First-principles data

When an O atom (bonded to 1 In, 1 Ga and 1 Zn; 3.15 Å from the defect) at an O vacancy (charge 0; the missing O was bonded to 1 In, 1 Ga and 1 Zn; nearest metals Zn at 1.6 Å, Ga at 1.8 Å, In at 2.5 Å, Zn at 2.6 Å and In at 3.1 Å) in low-density non-crystalline InGaZnO<sub>4</sub> (mass density 5.24 g/cm³) is calculated with HSE06 on r2SCAN geometries (remark: such values missed their lab check; a learned potential made the glass), the quadrupole coupling C_Q of ¹⁷O is 5.60 MHz.